{"compound": "NbW3S6Se2", "space_group": "P-6m2", "method": "LDA", "density of states within about 0.4 eV of the Fermi level [states/eV per atom]": 0.232}
{"compound": "Hf5Se7Te3", "space_group": "P3m1", "system": "Nb atom occupying a Hf lattice site (site 5 of 5), sublattice concentration 1/15", "method": "rVV10", "density of states within about 0.4 eV of the Fermi level [states/eV per atom]": 0.294}
{"compound": "Al2Ga2N3P", "space_group": "R3m", "system": "Ge atom occupying an Al lattice site (3-fold site), sublattice concentration 1/8", "method": "HSE12s", "density of states within about 0.4 eV of the Fermi level [states/eV per atom]": 0.099}
{"compound": "WC-type hafnium monosulfide", "system": "Br atom occupying a S lattice site, sublattice concentration 1/18", "method": "mBEEF", "density of states within about 0.4 eV of the Fermi level [states/eV per atom]": 0.242}
{"compound": "ZnIrSrO5", "space_group": "C2/c", "method": "HSEsol", "density of states within about 0.4 eV of the Fermi level [states/eV per atom]": 0.010, "largest spin moment on one atom [μB]": 1.350}
{"compound": "Nb2Ti4CN5", "space_group": "C2/m", "system": "Cl atom occupying a N lattice site (site 3 of 3), sublattice concentration 1/15", "method": "TM", "density of states within about 0.4 eV of the Fermi level [states/eV per atom]": 0.413}
{"compound": "YCoGe", "space_group": "P4/nmm", "method": "optB86b-vdW", "density of states within about 0.4 eV of the Fermi level [states/eV per atom]": 0.904}
{"compound": "Ga2NAs", "space_group": "Pmc21", "system": "neutral Ga vacancy (site 2 of 2), cell size N_atoms = 32", "method": "PBEsol", "density of states within about 0.4 eV of the Fermi level [states/eV per atom]": 0.207}
{"compound": "NbTi4Hf2N7", "space_group": "I4mm", "system": "Zr atom occupying a Ti lattice site (site 4 of 4), 12.5% Zr doping", "method": "PBEsol", "density of states within about 0.4 eV of the Fermi level [states/eV per atom]": 0.395}
{"compound": "FeV4Ge3", "space_group": "C2/c", "system": "Os atom occupying a Fe lattice site, sublattice concentration 1/4", "method": "PBEsol", "density of states within about 0.4 eV of the Fermi level [states/eV per atom]": 0.845, "spin polarisation near the Fermi level [%]": -0.20, "net spin moment of the cell [μB]": 6.059, "largest spin moment on one atom [μB]": 1.862}
{"compound": "GaCuZr", "space_group": "Pnma", "method": "r2SCAN+rVV10", "density of states within about 0.4 eV of the Fermi level [states/eV per atom]": 0.646}
{"compound": "Co5MoTi6", "space_group": "Cmmm", "method": "PBEsol", "density of states within about 0.4 eV of the Fermi level [states/eV per atom]": 0.933, "shear modulus (Hill average) [GPa]": 69.64, "Young's modulus (Hill average) [GPa]": 186.7, "Poisson's ratio (Hill average)": 0.341, "longitudinal speed of sound in a polycrystal [km/s]": 6.326, "transverse speed of sound in a polycrystal [km/s]": 3.110}
{"compound": "MoTaS3Te", "space_group": "P2/m", "method": "HSE06+D3(BJ)", "remark": "doubtful: the cells may differ in a second way, such as a distortion that only some of them made, so their differences needn't come from the stated change", "density of states within about 0.4 eV of the Fermi level [states/eV per atom]": 0.296}
{"compound": "IrPt11Ag4", "space_group": "P4/mmm", "system": "middle pair", "method": "r²SCAN", "density of states within about 0.4 eV of the Fermi level [states/eV per atom]": 0.812, "interaction energy of the pair (negative for attraction) [eV]": 0.072}
{"compound": "4Hb-tantalum(IV) sulfide", "space_group": "P63/mmc", "system": "Pd atom occupying a Ta lattice site (site 1 of 2), sublattice concentration 1/12", "method": "r2SCAN+D3(BJ)", "density of states within about 0.4 eV of the Fermi level [states/eV per atom]": 0.492}
{"compound": "Sn3Y2La3", "space_group": "P63/mcm", "system": "neutral Y vacancy, cell size N_atoms = 32", "method": "SCAN+rVV10", "density of states within about 0.4 eV of the Fermi level [states/eV per atom]": 0.795}
{"compound": "Zr3TaSe7Te", "space_group": "Cm", "method": "rVV10", "density of states within about 0.4 eV of the Fermi level [states/eV per atom]": 0.366}
{"compound": "Nb2V3Al", "space_group": "P63/mmc", "method": "EV93", "density of states within about 0.4 eV of the Fermi level [states/eV per atom]": 1.095}
{"compound": "Fe3Mn5Nb8", "space_group": "Pm-3m", "method": "PBEsol", "density of states within about 0.4 eV of the Fermi level [states/eV per atom]": 0.788, "spin polarisation near the Fermi level [%]": 31.20, "shear modulus (Hill average) [GPa]": 79.19, "Young's modulus (Hill average) [GPa]": 213.1, "elastic constant C11 [GPa]": 377.5, "elastic constant C12 [GPa]": 156.3}
{"compound": "Au8Ge", "space_group": "I4/mmm", "system": "neutral Ge-on-Au antisite defect (next to 11 Au and 1 Ge), cell size N_atoms = 27", "method": "HSE06", "density of states within about 0.4 eV of the Fermi level [states/eV per atom]": 0.279}
{"compound": "TaWIr3Co3", "space_group": "Amm2", "method": "vdW-DF-cx", "remark": "doubtful: the result may owe much to the strain of another method's geometry", "density of states within about 0.4 eV of the Fermi level [states/eV per atom]": 0.768}
{"compound": "Ge2Si5C", "space_group": "Cm", "system": "B atom occupying a Si lattice site (site 4 of 5), sublattice concentration 1/30", "method": "HSE03", "density of states within about 0.4 eV of the Fermi level [states/eV per atom]": 0.086}
{"compound": "FeAlV6N2", "space_group": "Amm2", "method": "SG4", "density of states within about 0.4 eV of the Fermi level [states/eV per atom]": 0.890}
{"compound": "Ga2PtIrBa", "space_group": "P4/nmm", "method": "MVS", "density of states within about 0.4 eV of the Fermi level [states/eV per atom]": 0.421}